{"compound": "double perovskite OsInSr2O6", "method": "HSE", "calculated bandgap [eV]": 2.50}